First-principles data

Compound & Space group & Functional & Remark & CBM effective mass [m_e] \\
\hline
IrPTe & P213 & r²SCAN & - & 0.67 \\
InSbF$_6$ & C2/m & r²SCAN & doubtful & 0.59 \\
NaCuZnSnSe$_4$ & I-4 & HISS & - & 0.17 \\
LiSr$_2$CuO$_4$ & P4/mmm & HSE03+SOC & - & 1.16 \\
Ag$_2$LiRhH$_6$ & Fm-3m & vdW-DF3-opt1 & - & 0.78 \\
CsLiZrBr4Cl2 & C2 & PBEsol & doubtful & 3.04 \\
SrZnO$_2$ & R-3m & PBEsol & - & 0.52 \\
ordered CsSrSb$_{0.5}$As$_{0.5}$ & P4mm & r²SCAN & - & 0.25 \\